Simulation summary

With HSE06, we obtain for KCuS (P6_3/mmc) a calculated Eg of 1.73 eV.